S2TeY2 in I4_1md by SevenNet-l3i5 (machine-learned potential) (remark: without LO-TO splitting) => top zone-centre optical mode 311 1/cm